crystal & space group & case & theory & remark & result & lab value \\
\hline
NH3 on hydroxylated monoclinic ZrO2(-111) with 4.5 bridging OH per nm² & - & coverage 0.75 per nm², intact & HSE06-D3//r2SCAN+rVV10 & not checked against measurements; a bond of the surface opens & adsorption energy (negative if bound) -1.32 eV & - \\
gamma-CuTi & P4/nmm & (111) top surface, current along [1-10], single crystal with fully diffuse surfaces & r2SCAN + a Boltzmann size-effect model & not checked against measurements; its bulk resistivity comes from a calculation that missed its lab check & square-wire resistivity at 295 K (5 nm wide) 30.6 μΩ cm; square-wire resistivity at 295 K (10 nm wide) 23.4 μΩ cm; square-wire resistivity at 295 K (20 nm wide) 19.7 μΩ cm & - \\
H/Si(100)-(2×1) at 1 ML coverage (one H on each dimerized Si) & - & cell's unreacted Si-H bonds (7, held in place) around the step Si-H* + HfCl4 → Si-HfCl3* + HCl, 1.2 nm² cell & PBEsol Born charges & not checked against measurements; the product may have lower forms; rough, from few k-points & summed infrared intensity of their stretches (after the step, field normal to the surface) 50 km/mol & - \\
ruthenium interstitial in amorphous Si4O5N2 & - & charge +1, Fermi level at mid-gap, mean over cells' lowest sites & PBEsol on r2SCAN geometries & not checked against measurements; a learned potential made the glass & solution energy (against bulk Ru) 4.36 eV; solution energy (against a free Ru atom) -3.40 eV & - \\
zincblende InP & - & Be-H pair (Be_In–H_i), charge 0, C3v symmetry, atom: the defect's Be, with 1 H and 3 P as neighbours & r²SCAN & further local modes may be missing & single-atom (Einstein) wavenumber (stiffest axis, with all other atoms held) 507 cm-1; single-atom (Einstein) wavenumber (middle axis, with all other atoms held) 506 cm-1; single-atom (Einstein) wavenumber (softest axis, with all other atoms held) 301 cm-1 & - \\
amorphous In-Ga-Zn oxide (In:Ga:Zn = 2:2:1) & - & O atom (bonded to 3 In; 2.68 Å from the defect) at interstitial H (charge -1; as H on metal; nearest metals Zn at 1.6 Å, In at 2.1 Å, Ga at 2.7 Å, In at 2.8 Å and In at 3.3 Å) & LAK on r2SCAN geometries & such values missed their lab check; a learned potential made the glass; usually not the lowest form at this charge; includes a lasting rearrangement of the glass & quadrupole coupling C_Q of ¹⁷O 5.33 MHz & - \\
a-InGaZnO4 (6.9 OH/nm²) & - & Zn atom (bonded to 2 Cl, and to 2 O of the surface) of intact adsorbed ZnCl2, coverage 0.86 per nm² & HSE06 ΔSCF on r2SCAN+rVV10 geometries & its lab check passed, but had no case like this; one small patch, and a learned potential made the glass; the surface is metastable, as it has a lower form; its calibration, in a metal, may not carry over; a bond of the surface opens & core-level Zn 2p3/2 binding energy (from the vacuum level of the adsorbate-free surface, calibrated to one measured line) 1027.19 eV & - \\
wurtzite BeO & P63mc & Cr on Be's site, charge -1, 5 unpaired electrons & GGA-PBEsol & - & on-site force constant of Cr (softest direction) 11.8 eV/Å²; on-site force constant of Cr (intermediate direction) 11.8 eV/Å²; on-site force constant of Cr (stiffest direction) 15.9 eV/Å² & - \\
lanthanum- and aluminum-doped Pca2_1 Hf0.5Zr0.5O2 with the two dopants on 6.25% and 6.25% of the cation sites respectively and 3.12% of the O sites vacant for charge compensation & - & stress-free, one quasi-random Hf14Zr14La2Al2O62 cell, uniform polarization reversal through the tetragonal structure & r2SCAN+rVV10 & not checked against measurements; the polar phase is strongly distorted; the tetragonal structure is distorted; the reversed state isn't stable & barrier to reach the tetragonal phase 7.5 meV per formula unit & - \\
single Cu adatom on one layer of pseudomorphic Ag on Mo(110) & - & - & GGA-PBEsol & not checked against measurements; the clean slab's structure differs between functionals; the added element's arrangement is assumed & hopping diffusion barrier in the easiest direction 0.308 eV; barrier for exchange with a surface atom 0.935 eV & - \\
SiH3(NMe2) adsorbed on Ir(111), with a quarter layer of O in fcc hollows (2×2) & - & coverage 0.98 per nm², reacted: split into SiC2H7N (on Ir and O), H (on Ir) and OH (with O from the surface, unbound), 2 Si-H bonds opened & r2SCAN+rVV10 & not checked against measurements; other products may be lower & reactive adsorption energy from the gas (negative if exothermic) -4.59 eV & - \\
OH-terminated α-cristobalite SiO2(101) with 4.9 single Si-OH groups per nm² & - & band of the antisymmetric N-C stretch of CH3 bonded to N (mixed with the rock of CH3 bonded to N; skeletal bend at Si bonded to C, two N and O; the lower in wavenumber of 2 such; one mode per cell) at the reacting site after the step O-H* + SiMe2(NMe2)2 → O-SiMe(NMe2)2* + CH4, 1.6 nm² cell & r2SCAN+rVV10 & not checked against measurements; the product may have lower forms & infrared intensity (per cell, field normal to the surface) 4.7 km/mol & - \\
gaseous ZrCpH⁻ & - & quartet, anion of: (cyclopentadienyl)hydridozirconium & ωB97X-D3(BJ) & a ground state's spin is unsure & zero-point energy 2.328 eV & - \\
α-AlF3(01-12) with one added AlF3 unit & - & reaction Al(NMe3)* + NMe3(g) → Al(NMe3)2* at the added Al atom (originally bonded to 5 F), 1.92 nm² cell & RPBE//r2SCAN+rVV10 & not checked against measurements; a state may be metastable & reaction energy of the ligand's uptake 0.31 eV & - \\
amorphous In-Ga-Zn oxide (In:Ga:Zn = 10:1:1) & - & In atom (with a share of the trapped electrons; neighbours O at 2.17, 2.19, 2.20 and 2.39 Å; nearest metal In at 2.97 Å; 1.95 Å from the defect) at an O vacancy holding one H (charge -1; as H on metal; the missing O was bonded to 3 In and 1 Zn; nearest metals In at 1.7 Å, In at 2.0 Å, In at 2.3 Å, In at 3.5 Å and In at 3.9 Å) & HSE06 ΔSCF on r2SCAN geometries & not checked against measurements; a learned potential made the glass; it may ionize in a larger cell; metals trap two of the electrons, and in HSE06 such forms are almost never as stable as charge +1; without the cell's charged background, about 0.2 eV higher per unit of positive charge & core-level In 3d binding-energy shift (relative to its element's mean in the defect-free film) -0.76 eV & - \\
B82-Zr2Al & P63/mmc & r2SCAN structure & r2SCAN with spin–orbit coupling & - & ballistic conductance per area (across the (0001) plane) 0.697 ×10¹⁵ S/m²; ballistic conductance per area (across the (10-10) plane) 0.514 ×10¹⁵ S/m²; ballistic conductance per area (across the (11-20) plane) 0.517 ×10¹⁵ S/m²; ballistic conductance per area (across the (10-11) plane) 0.597 ×10¹⁵ S/m² & - \\
wurtzite GaN alloyed with B at 16.7% of the cation sites & - & (0001) film at -1% biaxial strain, one quasi-random Ga40B8N48 cell & DFT-LDA & the same calculation in r2SCAN+rVV10 missed its lab check & optical permittivity perpendicular to c 5.54; optical permittivity along c 5.90 & - \\
Ti3Pd5 & P4/mmm & - & r²SCAN & the lattice has imaginary phonons at 295 K in one or more functionals & lattice constant a 3.275 Å; lattice constant c 11.454 Å & a = 3.263, c = 11.436 Å (tetragonal tP8) \\
wurtzite Al0.67Sc0.33N:Be (6.25% of cation sites) with compensating N vacancies (2.08% of N sites) & - & stress-free, one quasi-random Al29Sc16Be3N47 cell, single domain & GGA-PBEsol & not checked against measurements & piezoelectric constant e33 2.77 C/m²; piezoelectric constant e31 -0.67 C/m²; piezoelectric constant e15 -0.24 C/m²; piezoelectric constant e31,f of a clamped film -2.57 C/m² & - \\
gas-phase reaction Al(C2H5)Br2 → AlHBr2 + C2H4 & - & - & r2SCAN-D4//PBE0-D3(BJ) & the same calculation in ωB97M-V missed its lab check & reaction enthalpy at 298 K 136.9 kJ/mol & - \\
wz-AlN:Zn,Hf with 25% Zn and 25% Hf as percentages of all cation sites & - & stress-free, one quasi-random Al24Zn12Hf12N48 cell & r2SCAN+rVV10 & this method missed its lab check & optical permittivity perpendicular to c 5.46; optical permittivity along c 5.71 & - \\
the hcp Ru(0001) / MnP-type PtSi(010) junction & - & listed from the bottom up, matched at 16:3 surface cells, strained by up to 2.5%, each crystal's close-packed rows turned from the last one's by 8° & LAK + Landauer transport & the same calculation in r2SCAN missed its lab check on sharp joins of pure metals; an idealized interface; a lower structure may exist & specific resistance 2.34 fΩ m²; mean electron reflection probability (incident from the lower Ru) 84.6 %; mean electron reflection probability (incident from the upper PtSi) 37.5 %; Landauer conductance per area 0.2607 ×10¹⁵ S/m² & - \\
Si2N2O & Cmc21 & vacancy of O next to a vacancy of O, charge -1, spin 1/2, about Cs symmetry, nucleus: O with 2 Si at 1.63 Å, 3.62 Å from the atom with the most spin & HSE & - & isotropic ¹⁷O hyperfine coupling a -2.22 MHz; axial ¹⁷O hyperfine coupling b (A∥ = a + 2b) -0.51 MHz; quadrupole coupling eQVzz/h of ¹⁷O -5.14 MHz; field-gradient asymmetry η 0.14; net spin on the atom (in its Voronoi cell) 0.005 electrons; net p spin on the atom (in its PAW sphere) 0.002 electrons & - \\
Sn2Ni2La & P4/nmm & r2SCAN structure & r2SCAN with spin–orbit coupling + Boltzmann transport with a constant mean free path & the same calculation in r2SCAN missed its lab check & apparent carrier density from the size of the mean Hall coefficient at 295 K 7.87 ×10²² cm⁻³; Hall mobility at 295 K per nm of mean free path 0.595 cm²/(V s) & - \\
clean Ru(0001) surface & - & bis(cyclopentadienyl)dimethylhafnium adsorbed on a full inhibitor layer of pyridine (bound by pyridine → pyridine*; 2.5 per nm²), less one molecule per cell,, 1.57 nm² cell & rev-vdW-DF2//r2SCAN+rVV10 & not checked against measurements & molecular adsorption energy (negative if bound) -1.33 eV & - \\
hydrogenated amorphous silicon carbonitride (a-SiCN:H, 21 at.% H, Si46N32C26H28 cell) & - & reaction Si-C + HF → Si-F + H-C of one molecule with one Si-C bond, at one 2.03 Å bond picked for a low transition state, with the attacked Si bonded to 2 N and 2 C, and the leaving C to 4 Si at angles of 112°, 121° and 131° to the bond & r2SCAN+rVV10 & this method missed its lab check on reaction energies; the glass is a bond-switching model; this glass's gap and easiest reactions may be those of defects & free energy of reaction (each gas at 1 bar, 25 °C) -1.13 eV; free energy of reaction (each gas at 1 bar, 400 °C) -0.51 eV; free energy of reaction (each gas at 1 bar, 900 °C) 0.29 eV & - \\
gas-phase reaction Mg(NMe2)2 → Mg(NMe2) + NMe2 & - & - & a collision-limit estimate on ωB97M(2)//PBE0-D3(BJ) & not checked against measurements & log10 of an upper bound on the high-pressure rate constant in s⁻¹ (200 °C) -10.7; log10 of an upper bound on the high-pressure rate constant in s⁻¹ (300 °C) -5.4; log10 of an upper bound on the high-pressure rate constant in s⁻¹ (400 °C) -1.7 & - \\
reaction Rh(acac)(cod)* + O* → Rh(cyclo[CH2CH2CHCHCH2CHCHCH])(acac)* + OH* on Rh(111) & - & acac: acetylacetonate, cod: 1,5-cyclooctadiene & rev-vdW-DF2 & - & C-H distance in the transition state (breaking bond) 1.40 Å; H-O distance in the transition state (forming bond) 1.43 Å; magnitude of the transition state's imaginary frequency (rigid slab) 1429 cm-1; net Bader charge on the adsorbate in the transition state -1.06 e; zero-point correction to the forward barrier -0.23 eV & - \\
RuAl & Pm-3m & Co on Al's site & r²SCAN & - & Bader charge of Co 0.32 e; magnetic moment of Co 2.12 μB; relaxation volume -1.2 Å³; shortest Co-Ru distance 2.55 Å; shortest Co-Al distance 3.00 Å & - \\
4H-SiC & P63mc & Cd-for-Si substitution (Cd_Si), 4H polytype, hexagonal (h) Si site, charge -2, no free-carrier scattering, 1e20 defects/cm³, averaged over directions & r2SCAN + T-matrix and Boltzmann transport & this method missed its lab check on dopants that give free carriers & lattice thermal conductivity at 300 K (with only the defect's mass change) 174 W/(m K) & - \\
amorphous oxide of In and Ga in the atomic ratio 1:1 & - & O atom (of a hydroxyl; neighbours Ga at 1.94 Å (which has 4 O), In at 2.15 Å (5 O); H at 0.970 Å; 0.97 Å from the defect) at interstitial H (charge -1; as a hydroxyl; nearest metals Ga at 2.4 Å, In at 2.6 Å, Ga at 2.9 Å, Ga at 3.0 Å and Ga at 3.1 Å) & LAK ΔSCF on r2SCAN geometries & a learned potential made the glass; metals trap two of the electrons, and in HSE06 such forms are almost never as stable as charge +1; includes a lasting rearrangement of the glass; without the cell's charged background, about 0.2 eV higher per unit of positive charge & core-level O 1s binding-energy shift (relative to its element's mean in the defect-free film) 1.60 eV & - \\
non-crystalline Ga2O3 & - & Ga atom (neighbours O at 1.84, 1.87, 1.87 and 1.89 Å; nearest metal Ga at 3.09 Å; 4.93 Å from the defect) at an O vacancy holding one H (charge 0; as H on metal; the missing O was bonded to 3 Ga; nearest metals Ga at 1.9 Å, Ga at 2.0 Å, Ga at 3.0 Å, Ga at 3.0 Å and Ga at 3.0 Å) & LAK on r2SCAN geometries & not checked against measurements; a learned potential made the glass; the isotropic part lacks core polarization; this form is never the stable one in HSE06 & isotropic ⁶⁹Ga hyperfine coupling 159 MHz; principal ⁶⁹Ga hyperfine value (smallest in size) 155 MHz; principal ⁶⁹Ga hyperfine value (middle in size) 155 MHz; principal ⁶⁹Ga hyperfine value (largest in size) 166 MHz & - \\